Ag₂Zn₂FeP₃O₁₂ in Cc, element: Ag
functional: harmonic phonons (r2SCAN+U, with PBEsol+U's Born charges)
RMS displacement of Ag along one axis at 0 K (r2SCAN+U): 0.0499 Å
RMS displacement of Ag along one axis at 298 K (r2SCAN+U): 0.140 Å